Simulation summary

* zinc-blende GaAs, As on the Ga site, charge +1, spin 1/2, about Td symmetry, nucleus: As with 3 Ga at 2.47 to 2.48 Å and 1 As at 2.54 Å, with the most spin, mean of 4 alike: r²SCAN on HSE06 geometries quadrupole coupling eQVzz/h of ⁷⁵As 124 MHz, net spin on the atom (in its Voronoi cell) 0.164 electrons